Simulation summary

[PBEsol] β-Si3N4(0001) with 6.0 NH2 and 6.0 NH per nm², band of the bend of CH bonded to two C and Hf (mixed with the C-C stretch of CH bonded to two C and Hf; the 2nd highest in wavenumber of 5 such; 2 modes per cell) at the reacting site after the step N-H* + HfCp(NMe2)3 → N-Hf(C5H5)(NMe2)2* + HNMe2, 1.5 nm² cell (remark: not checked against measurements; the product may have lower forms): infrared band strength per cell for out-of-plane polarisation = 0.1 km/mol